{"formula": "reaction Si3H8(a) + Cl(a) → SiH3SiH2SiH2(a) + HCl(a) on Si-terminated (112) tetragonal MoSi2 precovered to 8.1 Cl per nm²", "case": "slab cell with a surface area of 1.24 nm²", "xc": "optB88-vdW//rev-vdW-DF2", "remark": "the same calculation in rev-vdW-DF2 missed its lab check on clean surfaces' barriers; the layer has a lower arrangement that the search missed; the barrier may be too high, as the path starts above the reactants' lowest state; the surface itself rearranges; the layer rearranges into a higher form than its reference, and a lower one may exist; may include a further rebuilding of the surface", "coverage-induced shift of the transition-state energy from its clean-surface value, both relative to the gas phase [eV]": 1.99}
{"formula": "SiH2SiH2* → 2 SiH2* over O-covered, Si-terminated Mo3Si(110) at an O density of 5.9 nm⁻²", "case": "slab cell with a surface area of 1.35 nm²", "xc": "r²SCAN+rVV10//rev-vdW-DF2", "remark": "the same calculation in rev-vdW-DF2 missed its lab check on clean surfaces' barriers; the saddle has no imaginary mode on a rigid slab; the layer rearranges into a higher form than its reference, and a lower one may exist", "coverage-induced shift of the transition-state energy from its clean-surface value, both relative to the gas phase [eV]": -0.15}